Simulation summary

Na4MnPu3S8 [R-3m]
functional: r2SCAN
cell volume per atom: 22.6 Å³/atom

SrZnSbH [P4/nmm]
functional: r2SCAN
ΔEf: -0.66 eV per atom

ScCu2Si3 [C2/m]
functional: r2SCAN
Re(ε) at 633 nm: 3.6
imaginary relative permittivity (2nk) at 633 nm: 27

Fe2ZnGa [P4/mmm]
functional: r2SCAN
calculated energy gap: 0.00 eV